Computed values

PBE0-D3(BJ)//ωB97X-D3(BJ) gives the gas-phase abstraction pathway from IrCl(CO)$_{3}$ + SiCl$_{3}$ to Ir(CO)$_{3}$ + SiCl$_{4}$ (remark: the same calculation in ωB97M-V missed its lab check on transition metals' reaction enthalpies; strong spin-orbit coupling is left out) a ΔH$_{rxn}$ at 298 K of -66.7 kJ mol⁻¹.

r2SCAN-D4//ωB97X-D3(BJ) gives the bimolecular gas-phase exchange Hf(CH3O)4 + AlCl3 → Hf(CH3O)3Cl + Al(CH3O)Cl2 (remark: not checked against measurements) a ΔH$_{rxn}$ at 298 K of -23.7 kJ mol⁻¹.